Computed values

Q: What does DFT (r2SCAN) give for a vacancy of As next to interstitial H in zinc-blende AlAs in F-43m (charge -2) (remark: such values missed their lab check, which had only other elements; one k-point can split like atoms by about 0.3 eV)?
A: The initial-state Al 2p binding-energy shift from the perfect crystal (one atom 0.6 Å from the defect's centre) is -0.96 eV, the initial-state Al 2p binding-energy shift from the perfect crystal (mean over 2 atoms 2.7 Å from the defect's centre) is -1.23 eV, the initial-state Al 2p binding-energy shift from the perfect crystal (one atom 2.9 Å from the defect's centre) is -0.71 eV, the initial-state Al 2p binding-energy shift from the perfect crystal (mean over 2 atoms 4.1 Å from the defect's centre) is -0.65 eV and the initial-state Al 2p binding-energy shift from the perfect crystal (one atom 5.1 Å from the defect's centre) is -0.47 eV.

Q: What does DFT (r2SCAN) give for Ca on Al's site next to Hf on Al's site in wurtzite AlN in P63mc (charge 0) (remark: such values missed their lab check, which had only other elements)?
A: The initial-state Al 2p binding-energy shift from the perfect crystal (one atom 3.8 Å from the defect's centre) is 0.36 eV, the initial-state Al 2p binding-energy shift from the perfect crystal (one atom 4.2 Å from the defect's centre) is -0.31 eV, the initial-state Al 2p binding-energy shift from the perfect crystal (mean over 2 atoms 4.5 Å from the defect's centre) is 0.23 eV, the initial-state Al 2p binding-energy shift from the perfect crystal (mean over 2 atoms 4.6 Å from the defect's centre) is -0.22 eV and the initial-state Al 2p binding-energy shift from the perfect crystal (one atom 6.2 Å from the defect's centre) is 0.38 eV.